Simulation summary

amorphous SiO2 with 4.1 OH per nm², band of the O-H stretch of hydrogen-bonded OH bonded to Si (the highest in wavenumber of 3 such; one mode per cell) at the reacting site after the step O-H* + SiMe3(NC4H8) → O-SiMe2(NC4H8)* + CH4, 1.5 nm² cell; rev-vdW-DF2 (remark: such values missed their lab check in r2SCAN+rVV10; one small patch, and a learned potential made the glass; the product may have lower forms); harmonic frequency: 3249 cm⁻¹
hydroxylated MgO(111), with 13.1 bridging OH per nm², band of the antisymmetric Mg-O stretch of O bonded to Hf and three Mg (one mode per cell) at the reacting site after the step O-H* + Hf(NMe2)4 → O-Hf(NMe2)3* + HNMe2, 0.9 nm² cell; r²SCAN+rVV10 (remark: such values missed their lab check in r2SCAN+rVV10; the product may have lower forms; less sure, as it couples to atoms that were held); harmonic frequency: 503 cm⁻¹
pristine Ru(0001) slab, band of the Ru-C stretch of CH2 bonded to C and Ru (mixed with the skeletal bend at CH bonded to two C, Pt and Ru; one mode per cell) at the reacting site after the step Pt(MeCp)Me3 → C9H15Pt* + H* (Pt(MeCp)Me3 dissociates at a C-H bond of the ring's methyl), simulation cell of 1.0 nm²; PBEsol (remark: such values missed their lab check in r2SCAN+rVV10; the product may have lower forms); harmonic frequency: 476 cm⁻¹
4H-SiC (P6_3mc, no. 186), Mg_Si–Ti_Si complex, 4H polytype, charge -1, C1 symmetry, local vibrational mode: the 3rd highest of 4, mostly of atoms other than the defect's Mg, in a phonon gap; PBEsol at r²SCAN's lattice (remark: its lab check passed, but had no case like this); harmonic vibrational frequency: 660 cm⁻¹
hydroxylated α-Al2O3(0001), with 15.3 bridging OH per nm², band of the bend of OH bonded to two Al (the highest in wavenumber of 4 such; one mode per cell) at the reacting site after the step O-H* + Si(nPr)Cl3 → O-Si(nPr)Cl2* + HCl, 1.4 nm² cell; rev-vdW-DF2 (remark: such values missed their lab check in r2SCAN+rVV10; the product may have lower forms); harmonic frequency: 1077 cm⁻¹
β-Si3N4(0001) functionalized with NH2 at 6.0/nm² and NH at 6.0/nm², band of the less bonded N-H stretch of hydrogen-bonded NH2 bonded to Hf and Si (one mode per cell) at the reacting site after the step N-H* + HfI4 → N-HfI3* + HI, simulation cell of 1.5 nm²; PBEsol (remark: such values missed their lab check in r2SCAN+rVV10; the product may have lower forms); harmonic frequency: 3301 cm⁻¹
Ir(111), with a quarter layer of O in fcc hollows (2×2), band of the bend of CH bonded to two C and Pt (the 5th highest in wavenumber of 6 such; one mode per cell) at the reacting site after the step Pt(MeCp)Me3 → C9H15Pt* + H* (Pt(MeCp)Me3 dissociates at a C-H bond of the ring's methyl), 1.0 nm² cell; rev-vdW-DF2 (remark: such values missed their lab check in r2SCAN+rVV10; the product may have lower forms); harmonic frequency: 895 cm⁻¹
pristine Mo(110) slab, band of the C-H stretch of CH bonded to two C and Mo (2 modes per cell) at the reacting site after the step C5H5* → C5H4* + H* (earlier: Cp is adsorbed alone), simulation cell of 1.1 nm²; r²SCAN+rVV10 (remark: such values missed their lab check in r2SCAN+rVV10; the product may have lower forms); intensity-weighted band center in the harmonic approximation: 3190 cm⁻¹; anharmonicity-corrected wavenumber (Morse model): 3062 cm⁻¹; harmonic band position after H → D exchange: 2362 cm⁻¹
zinc-blende GaP (F-43m), interstitial P, charge 0, Cs symmetry, local vibrational mode: the highest of 3 found about its light atoms, mainly a stretch of P-P; RPBE at r²SCAN's lattice; harmonic vibrational frequency (64-site supercell, single k-point): 521 cm⁻¹
wurtzite GaN (P63mc), Li on Ga's site next to Sn on Ga's site, charge -1, Cs symmetry, local vibrational mode: the 4th highest of 9, in a phonon gap; r2SCAN (remark: its lab check passed, but had no case like this); harmonic vibrational frequency: 521 cm⁻¹
a-InGaZnO4 terminated by OH at an areal density of 6.9 nm⁻², band of the antisymmetric Si-O stretch of O bonded to Ga and Si (mixed with the Ga-O stretch of O bonded to Ga and Si; one mode per cell) at the reacting site after the step O-H* + O-SiH2(NEt2)* → (O)2SiH2* + HNEt2 (earlier: SiH2(NEt2)2 binds at O-H and loses NEt2 as HNEt2), simulation cell of 1.2 nm²; rev-vdW-DF2 (remark: such values missed their lab check in r2SCAN+rVV10; one small patch, and a learned potential made the glass; the product may have lower forms); harmonic frequency: 939 cm⁻¹
amorphous Si2N2O with 1.7 NH2, 3.4 OH and 3.4 NH per nm², band of the O-H stretch of weakly hydrogen-bonded OH bonded to Si (one mode per cell), 1.2 nm² cell; PBEsol (remark: such values missed their lab check in r2SCAN+rVV10; one small patch, and a learned potential made the glass); harmonic frequency: 3457 cm⁻¹
Si(111) with 100% of its topmost atoms present as Si–H (one H each), band of the torsion of CH3 bonded to N (mixed with the Hf-N stretch of N bonded to two C and Hf; torsion of CH3 bonded to C; one mode per cell) at the reacting site after the step Si-H* + Hf(NEtMe)4 → Si-Hf(NEtMe)3* + HNEtMe, simulation cell of 1.2 nm²; rev-vdW-DF2 (remark: the product may have lower forms); harmonic frequency: 293 cm⁻¹
wurtzite AlN (P6_3mc, no. 186), Sc_Al–N_i complex, charge +2, C1 but nearly Cs symmetry, local vibrational mode: the only one, mainly a stretch of N-N; RPBE at r²SCAN's lattice; harmonic vibrational frequency: 1751 cm⁻¹
cubic Y2O3 (Ia-3, no. 206), Al_Y–V_O complex, charge +1, C1 symmetry, local vibrational mode: the only one, mainly a stretch of O-Al; HSE06 at r²SCAN's lattice (remark: its lab check passed, but had no case like this; may lie within the host's longitudinal optical band); harmonic vibrational frequency: 641 cm⁻¹
A-La2O3, Ge_La–N_O complex, charge 0, at a 4-fold site of O, C1 but nearly Cs symmetry, local vibrational mode: the highest of 2 found about its light atoms, mainly a stretch of Ge-N; PBEsol at r²SCAN's lattice (remark: its lab check passed, but had no case like this); harmonic vibrational frequency: 740 cm⁻¹
CuAu-I ordered In0.5Ga0.5As, Si_Ga–Zn_Ga complex, In and Ga in alternate (001) planes (the real alloy is mostly random), charge 0, Cs symmetry, local vibrational mode: the 3rd highest of 3; PBEsol at r²SCAN's lattice; harmonic vibrational frequency (64-site supercell, single k-point): 335 cm⁻¹
ordered Hf0.5Zr0.5O2 (Pc, no. 7), Al_Hf–Si_Hf complex, polar orthorhombic phase, Hf and Zr in alternate (001) planes, charge -1, C1 symmetry, local vibrational mode: the 2nd highest of 3, mainly a stretch of O-Si; r2SCAN (remark: its lab check passed, but had no case like this); harmonic vibrational frequency: 888 cm⁻¹; harmonic vibrational frequency with silicon-30 substituted for the defect's silicon-28 atom: 883 cm⁻¹; ¹⁸O-labelled mode wavenumber in the harmonic approximation (label replacing one ¹⁶O at 1.65 Å from the Si of the defect): 860 cm⁻¹
HfO2 (Pca21), Mg on Hf's site next to N on O's site, charge +2, at a 3-fold site of O, C1 symmetry, local vibrational mode: the 2nd highest of 2, an asymmetric O-N-O stretch; r2SCAN (remark: its lab check passed, but had no case like this); harmonic vibrational frequency: 917 cm⁻¹; localised-mode wavenumber in the harmonic approximation for ¹⁵N rather than ¹⁴N on the defect's N site: 899 cm⁻¹
pristine Al(111) slab, band of the bend of CH bonded to two C (mixed with the C-C stretch of CH bonded to two C; bend of CH bonded to two C and Ru; the highest in wavenumber of 6 such; one mode per cell) at the reacting site after the step RuCp2 → Ru(C5H5)* + C5H5*, simulation cell of 1.1 nm²; rev-vdW-DF2 (remark: such values missed their lab check in r2SCAN+rVV10; the product may have lower forms); harmonic frequency: 1396 cm⁻¹
diamond(111), with one H on each top C atom, band of the rock of CH3 bonded to N (mixed with the antisymmetric Hf-N stretch of N bonded to two C and Hf; the 4th highest in wavenumber of 4 such; 3 modes per cell) at the reacting site after the step C-H* + Hf(NMe2)4 → C-Hf(NMe2)3* + HNMe2, 0.9 nm² cell; PBEsol (remark: the product may have lower forms); intensity-weighted band center in the harmonic approximation: 521 cm⁻¹
zinc-blende InP (F-43m, no. 216), C_P–O_P complex, charge 0, Cs symmetry, local vibrational mode: the 2nd highest of 6; HSE06 at r²SCAN's lattice (remark: the structure may be metastable in r2SCAN); harmonic vibrational frequency (64-site supercell, single k-point): 535 cm⁻¹
H-terminated Si0.5Ge0.5(100)-(2×1) (one H per dimer atom), band of the antisymmetric deformation of CH3 bonded to N (the lower in wavenumber of 2 such; 2 modes per cell) at the reacting site after the step Si-H* + Hf(NEtMe)4 → Si-Hf(NEtMe)3* + HNEtMe, simulation cell of 1.2 nm²; PBEsol (remark: one random arrangement of the alloy; the product may have lower forms); intensity-weighted band center in the harmonic approximation: 1361 cm⁻¹
(SH + H)/Ge(100)-(2×1) with one pair on every dimer and all pairs oriented alike along the row, band of the antisymmetric Hf-Cl stretch of Cl bonded to Hf (one mode per cell) at the reacting site after the step S-H* + HfCl4 → S-HfCl3* + HCl, simulation cell of 1.3 nm²; PBEsol (remark: the product may have lower forms); harmonic frequency: 331 cm⁻¹